First-principles data

We ran rev-vdW-DF2//r2SCAN+rVV10 on the reaction Cu* + Cl* + 2 N2H4(g) → Cu vacancy + CuCl(N2H4)2(g) at a top Cu atom (originally bonded to 3 Cl) on (110) facet of CuCl (1.60 nm² cell) (remark: not checked against measurements; the whole slab distorted, so it may not be the real surface) and found that its energy change of the overall reaction per etched atom is 0.18 eV. We ran r2SCAN ΔSCF on r2SCAN+rVV10 geometries on a Ga atom (bonded to 3 C, and to 3 Co of the surface) of intact adsorbed GaEt3 on pristine Co(0001) (coverage 1.19 per nm²) (remark: not checked against measurements; at best metastable, as a reacted form is lower) and found that its ΔBE(Ga 2p3/2) + Φ(adsorbate-free surface), relative to Ga coordinated to 3 C in gaseous GaEt3 is -2.11 eV, its initial-state part of the Ga 2p3/2 shift (relative to Ga bonded to 3 C in gaseous GaEt3, after adding the adsorbate-free surface's work function) is 0.70 eV and its final-state (screening) part of the Ga 2p3/2 shift (relative to Ga bonded to 3 C in gaseous GaEt3, after adding the adsorbate-free surface's work function) is -2.81 eV. When the surface dissociation step SiCl2F2* + * → SiCl2F* + F* on Co/Si-terminated CoSi2(110) is calculated with harmonic transition-state theory on r2SCAN+rVV10//rev-vdW-DF2 (remark: the same calculation in rev-vdW-DF2 missed its lab check on barriers; DFT didn't follow the whole path), the log10 of the rate constant of the forward reaction in s⁻¹ at 200 °C is 3.0, the log10 of the rate constant of the forward reaction in s⁻¹ at 300 °C is 4.5, the log10 of the rate constant of the forward reaction in s⁻¹ at 400 °C is 5.6, the lg(k_rev/s⁻¹) at 300 °C, site-normalised, unit coverages is -0.6 and the base-10 logarithm of the reactive sticking coefficient at 300 °C is -8.2. When the reaction CHCHNH* → CHCHN* + H* on Al-terminated NiAl(100) is calculated with harmonic transition-state theory on r2SCAN+rVV10//rev-vdW-DF2 (remark: the same calculation in rev-vdW-DF2 missed its lab check on barriers), the log10 of the rate constant of the forward reaction in s⁻¹ at 200 °C is -0.6, the log10 of the rate constant of the forward reaction in s⁻¹ at 300 °C is 1.8, the log10 of the rate constant of the forward reaction in s⁻¹ at 400 °C is 3.5 and the lg(k_rev/s⁻¹) at 300 °C, site-normalised, unit coverages is -0.9. We ran transition-state theory on rev-vdW-DF2//r2SCAN+rVV10 on the reaction O-Cu(hfac)* + H2O → O-Cu(OH)* + Hhfac (co-reactant's ligand exchange; following O-H* + Cu(hfac)2 → O-Cu(hfac)* + Hhfac; the grafted Cu is bonded to one O of the surface) on α-cristobalite SiO2(101) with 4.9 single silanols per nm² (1.63 nm² cell) (remark: r2SCAN+rVV10 missed its lab check on barriers; a higher saddle may lie on the way; the products lie above the transition state) and found that its log10 r (r in s⁻¹ per free site), from the gas phase at 1 Torr and 100 °C is -3.9, its log10 r (r in s⁻¹ per free site), from the gas phase at 1 Torr and 200 °C is -2.7, its log10 r (r in s⁻¹ per free site), from the gas phase at 1 Torr and 300 °C is -1.9, its log10 r (r in s⁻¹ per free site), from the gas phase at 1 Torr and 400 °C is -1.4, its log10 k_ads→TS (k in s⁻¹) at 100 °C is -2.4 and its log10 k_ads→TS (k in s⁻¹) at 200 °C is 0.8. When an O atom (bonded to 2 In and 2 Ga; to 1 In and 2 Ga without the defect; 3.43 Å from the defect) at interstitial H (charge -1; as H on metal; nearest metals Ga at 1.6 Å, In at 2.1 Å, Ga at 2.8 Å, Ga at 2.8 Å and Ga at 2.8 Å) in indium gallium oxide (amorphous, 1 In per 2 Ga) is calculated with r²SCAN (remark: not checked against measurements; a learned potential made the glass; usually not the lowest form at this charge; without the cell's charged background, about 0.2 eV higher per unit of positive charge; with the core hole its sign may differ), the O 1s binding energy shift in the initial-state approximation, relative to the O mean in the pristine film is 0.09 eV and the initial-state O 1s core-level shift (CLS) from the same atom's binding energy in the pristine structure is 0.10 eV. We ran GGA-PBEsol on the band of the rock of CH3 bonded to Al (mixed with the rock of CH3 bonded to Al and Hf; 2 modes per cell) at the reacting site after the step O-H* + AlMe3 → O-AlMe2* + CH4 on (-111) facet of monoclinic HfO2 hydroxylated to 2.3 terminal and 2.3 bridging OH sites per nm² (1.3 nm² cell) (remark: not checked against measurements; the product may have lower forms) and found that its out-of-plane IR intensity per cell is 34 km/mol. When Ge replacing Zn near the interface of an amorphous HfO2 layer on amorphous InGaZn4O7 (1.7 Å into the amorphous InGaZn4O7 from interface 1) is calculated with TASK (remark: one site in one model; shallow levels aren't counted), the lowest-formation-energy charge state across the whole amorphous InGaZn4O7 band gap is 2 e. When a C atom (bonded to O and 2 C) of intact adsorbed hexafluoroacetylacetone (enol) on adsorbate-free hexagonal La2O3(0001) (coverage 0.83 per nm²) is calculated with r2SCAN on r2SCAN+rVV10 geometries (remark: a little less sure, as it converged slowly), the QTAIM charge of C in the presence of the core hole, including the hole's charge is -0.40 e and the increase in the adsorbate's Bader electron population with the core hole (an overestimate of the charge transfer) is 0.22. We ran HSE06+D3(BJ) on interstitial hydrogen near the interface between amorphous HfO2 and monolayer WSe2 (5.3 Å into the amorphous HfO2 from interface 1, bonded to 1 O at charge +1, bonded to 3 Hf at charge -1, Fermi level at the VBM of monolayer WSe2, against H2 molecules) (remark: one site in one model; not checked against measurements) and found that its ΔEf, charge state 0 is 2.53 eV and its ΔEf, charge state -1 is 2.28 eV. We ran HSE on B on C's site next to Ge on Si's site in 4H-SiC (space group P63mc) (4H polytype, charge +1, spin 1, on the hexagonal site of Si and the quasi-cubic site of C, about C1 symmetry, nucleus: C with 4 Si at 1.89 to 1.90 Å, 3.04 Å from the atom with the most spin) (remark: the ground state is unsure) and found that its isotropic ¹³C hyperfine coupling constant is 7.45 MHz, its b(¹³C) (where A∥ = a + 2b) is 5.67 MHz, its net spin within the atom's Voronoi cell is 0.115 electrons, its s-projected spin magnetization within the atom's PAW sphere is 0.004 electrons and its net p-electron spin within the atom's projector augmented-wave sphere is 0.071 electrons. When the TiN/Al0.67Sc0.33N/TiN stack in short circuit ((0001)-oriented wurtzite film, Ti-terminated (111) electrodes) (8 cation planes thick, ordered alloy with zigzag chains of the rarer cation, rock-salt TiN strained to fit the film, abrupt single-domain model, with 1/3 N removed and 1/3 O added for each outermost cation at its top interface, polarized toward the top interface) is calculated with r2SCAN+rVV10 (remark: not checked against measurements; the electrode is strained by up to 5.6%; includes any change in the interface's reconstruction), the energy change from the stoichiometric interface, relative to N2 and O2 at 0 K, uncorrected is -3.08 eV per N replaced. We ran PBEsol ΔSCF on r2SCAN+rVV10 geometries on an Al atom (in C2H6Al; bonded to 2 C, and to 2 O of the surface) of reacted AlMe3 (split into C2H6Al (on Ga and O) and CH3 (on Ga)) on β-Ga2O3 (010) surface without adsorbates (coverage 0.73 per nm²) (remark: its lab check passed, but had no case like this; the surface is metastable, as it has a lower form; its calibration, in a metal, may not carry over; other products may be lower) and found that its Al 2p3/2 BE (vs. E_vac of the adsorbate-free surface, one-point calibration to experiment) is 79.94 eV. We ran HSE06 on r2SCAN geometries on an O atom (bonded to 3 Ga; 3.59 Å from the defect) at an O vacancy holding one H (charge +1; as H on metal; the missing O was bonded to 1 In, 1 Ga and 1 Zn; nearest metals Ga at 2.1 Å, Zn at 2.1 Å, In at 2.7 Å, Ga at 2.7 Å and Zn at 3.1 Å) in amorphous In-Ga-Zn oxide (In:Ga:Zn = 1:4:1) (remark: such values missed their lab check; a learned potential made the glass) and found that its ¹⁷O quadrupolar coupling constant C_Q is 4.65 MHz. When the aqueous conversion of [Bi(NH3)3(H2O)5]³⁺ (distorted dodecahedral, singlet) to [Bi(NH3)3(H2O)2]³⁺ (square pyramidal, singlet) (balanced by liquid water) is calculated with r2SCAN-D4/SMD//B3LYP-D4 with no outer waters (remark: not checked against measurements), the standard ΔG at 25 °C is 2.6 kJ/mol. We ran r²SCAN on an O atom (bonded to 3 In and 1 Zn; 2.83 Å from the defect) at interstitial H (charge -1; as H on metal; nearest metals In at 1.8 Å, Zn at 2.7 Å, In at 2.9 Å, In at 3.3 Å and Ga at 3.3 Å) in amorphous InGaZnO_x (In/Ga/Zn molar ratio 10/1/1) (remark: not checked against measurements; a learned potential made the glass; the structure isn't a minimum in HSE06; usually not the lowest form at this charge; without the cell's charged background, about 0.2 eV higher per unit of positive charge; with the core hole its sign may differ) and found that its O 1s binding energy shift in the initial-state approximation, relative to the O mean in the pristine film is 0.24 eV and its initial-state O 1s core-level shift (CLS) from the same atom's binding energy in the pristine structure is -0.03 eV. We ran r2SCAN molecular dynamics on a recoiling Al atom in AlSb (space group F-43m) (bonded to 4 Sb, 144-atom cell at 0 K, kicked along [1 1 0.17], 28° from pointing at a bonded neighbour, on a line that passes 0.5 Å from the Al atom 4.3 Å ahead, one trajectory after a recoil of 15.7 eV) and found that its kinetic energy of the primary knock-on atom at 3.19 fs is 15.17 eV, its kinetic energy of the primary knock-on atom at 5.37 fs is 14.06 eV, its kinetic energy of the primary knock-on atom at 7.65 fs is 12.15 eV, its kinetic energy of the primary knock-on atom at 11.5 fs is 8.20 eV, its kinetic energy of the primary knock-on atom at 16.16 fs is 6.92 eV and its kinetic energy of the primary knock-on atom at 24.92 fs is 9.56 eV. We ran HSE on Os incorporated on the Ti sublattice in rutile (TiO2) (charge +2, spin 1, about C2h symmetry, nucleus: O with 1 Os at 1.95 Å and 2 Ti at 2.00 to 2.01 Å, 1.95 Å from the atom with the most spin, mean of 2 alike) and found that its net p-electron spin within the atom's projector augmented-wave sphere is 0.098 electrons. When an O atom (bonded to 4 In; 3.91 Å from the defect) at interstitial H (charge -1; as H on metal; nearest metals In at 1.7 Å, Ga at 2.7 Å, In at 2.8 Å, Ga at 2.8 Å and Ga at 3.4 Å) in amorphous In-Ga oxide (In:Ga = 1:1) is calculated with r²SCAN (remark: not checked against measurements; a learned potential made the glass; usually not the lowest form at this charge; without the cell's charged background, about 0.2 eV higher per unit of positive charge; with the core hole its sign may differ), the O 1s binding energy shift in the initial-state approximation, relative to the O mean in the pristine film is -0.21 eV and the initial-state O 1s core-level shift (CLS) from the same atom's binding energy in the pristine structure is 0.14 eV. We ran r2SCAN-D4//ωB97X-D3(BJ) on gas-phase ligand exchange between Ta(CH3)2Cl3 and Al(CH3)3 to form Ta(CH3)3Cl2 and Al(CH3)2Cl (remark: not checked against measurements) and found that its ΔHr(T = 298 K) is -17.7 kJ/mol. We ran HSE on Be incorporated on the B sublattice adjacent to the B vacancy in BN (space group F-43m, #216) (in the lowest form on its migration path) (remark: the pair may not be bound; not checked against measurements) and found that its relaxation volume in charge state -4 with the Fermi level at the valence band maximum is 7.3 Å3 and its trace of the relaxation volume tensor for q = -4, EF at the CBM is 5.2 Å3. When an O atom (of a hydroxyl; neighbours Zn at 1.99 Å (which has 4 O), Zn at 2.04 Å (4 O), Zn at 2.16 Å (5 O); H at 1.024 Å; 1.02 Å from the defect) at interstitial H (charge +1; as a hydroxyl; nearest metals Zn at 2.2 Å, Zn at 2.4 Å, Zn at 2.5 Å, Zn at 2.6 Å and Zn at 3.0 Å) in indium zinc oxide (amorphous, 1 In per 5 Zn) is calculated with HSE06 ΔSCF on r2SCAN geometries (remark: a learned potential made the glass; includes a lasting rearrangement of the glass; without the cell's charged background, about 0.2 eV higher per unit of positive charge), the EB(O 1s) − ⟨EB(O 1s, defect-free film)⟩ is 1.26 eV. When an O atom (bonded to 3 In and 1 Ga at 2.07 to 2.21 Å) in indium gallium oxide (amorphous, 3 In per 1 Ga) (defect-free, quenched sample 7) is calculated with HSE06 on r2SCAN geometries (remark: such values missed their lab check; a learned potential made the glass), the ¹⁷O quadrupolar coupling constant C_Q is 2.33 MHz. We ran HSE on Hg incorporated on the Mg sublattice in MgO (charge +2, spin 1, about Oh symmetry, nucleus: Mg with 6 O at 2.03 to 2.13 Å, 4.29 Å from the atom with the most spin, mean of 6 alike) (remark: the isotropic part lacks core polarization) and found that its ²⁵Mg A-tensor eigenvalue closest to zero is 0.21 MHz, its principal value of A(²⁵Mg) with the second-largest magnitude is 0.21 MHz and its principal value of A(²⁵Mg) with the greatest magnitude is -0.60 MHz. When P_Si near the interface of HfO2/SiO2 on Si0.75Ge0.25(001) strained to Si (2.1 Å into the Si0.75Ge0.25 from interface 1, the upper (001) face of Si0.75Ge0.25 against SiO2) is calculated with TASK (remark: one site in one model; shallow levels aren't counted; includes a wider rearrangement of the stack), the lowest-energy charge state with the Fermi level at the Si0.75Ge0.25 valence band edge is 1 e and the charge state with the lowest formation energy for EF at the CBM of Si0.75Ge0.25 is 0.00 e. When a parallel bilayer of H-WTe2 on SnS2 in AbC CaC stacking (sites lettered from the bottom, anions in capitals, strained to a common lattice) is calculated with HSE06-D3(BJ) on r2SCAN+rVV10 geometries (remark: not checked against measurements; rough at this method's coarser settings), the electrostatic potential step Δφ across the slab (vacuum above minus below) is -15.6 mV. When SiHCl2 adsorbed on Si-terminated C54-TiSi2(111) precovered with 10.3 CH3 per nm² (1.36 nm² cell) is calculated with rev-vdW-DF2 (remark: this method missed its lab check on clean surfaces; the surface itself rearranges; includes a transfer of charge that depends on the cell, and is probably overstated; the layer has a lower arrangement that the search missed; may include a further rebuilding of the surface; it binds differently on the clean surface), the ΔΔE_ads vs. clean surface (positive = weaker binding) is 1.60 eV. When Fe on Pb's site in Pb2ZrTiO6 (space group R3m) (on the 3a site with 9 O neighbours at a mean 2.77 Å) is calculated with HSE (remark: a lower state may be missing; a charge may not be stable; this method missed its lab check), the highest thermodynamically stable charge state is 3 e. When the aqueous In–As oxidation reaction between H2O2 and the In(OH)2(H2O)–AsH2 molecular cluster model of InAs (no further explicit waters, etchant at 1 mol/L, multistep oxidation) is calculated with r2SCAN-D4/SMD//B3LYP-D4 (remark: this method missed its lab check; B3LYP-D4 and ωB97M-V disagree, so the saddle may be misplaced; the metal has fewer neighbors than in many solids, so may react far more easily than its film; the metal may hold too few waters; ωB97M-V's barriers on metals are below measured ones), the ΔG‡ at 25 °C (maximum rise in G from the reactants or any prior minimum) is 72.2 kJ/mol and the base-10 logarithm of the per-bond Eyring rate in s⁻¹ at 25 °C and an etchant concentration of 1 mol L⁻¹ is 0.1. When the etch step (*Ge)2(*GeH)Ge(OH) + H2O(g) + H2O(g) → (*Ge)2Ge(OH)2 + *GeH2 + H2O(g) (H2O breaking the Ge-Ge dimer bond, with a second H2O as the proton's relay) on Ge(100)-(2×1) fully covered by OH–Ge–Ge–H dimers, all oriented the same way within the row (at the Ge that starts bonded to O at 1.80, Ge at 2.44, Ge at 2.45 and Ge at 2.51 Å, whose 2.51 Å bond breaks, 1.28 nm² cell) is calculated with rev-vdW-DF2//r2SCAN+rVV10 (remark: r2SCAN+rVV10 missed its lab check on barriers; a higher saddle may lie on the way; the saddle covers only part of the step), the activation energy Ea with respect to the adsorbed reactant state is 1.27 eV, the E(TS) − E(separated reactants) is -0.05 eV and the reverse barrier from the adsorbed products is 0.57 eV. We ran LDA on r2SCAN+rVV10 geometries on a freestanding (0001)-oriented α-Al2O3 (corundum structure, R-3c) film 7 cation layers thick (indexed on a 4.8 × 4.8 × 13.0 Å cell, 2×2 cell, bare, doped with 2 N for O and 1 O vacancy per 78 Å² cell, dopants in the second cation layer) (remark: the same calculation in r2SCAN+rVV10 missed its lab check; includes a move of the O vacancy to the surface) and found that its seg. energy w.r.t. film centre (negative = favourable) is -1.016 eV per N. We ran CCSD(T)//ωB97X-D3(BJ) on gas-phase protolytic ligand exchange between TaCl5 and CH3C(O)OH forming Ta(CH3C(O)O)Cl4 and HCl (remark: the same calculation in ωB97M-V missed its lab check on activation energies; part of the path wasn't followed, so the barrier may be higher; its basis overbinds saddles with such heavy atoms, so the barrier is probably too low) and found that its enthalpy barrier at 298 K with respect to the free reactants on the singlet potential energy surface is -14.8 kJ/mol.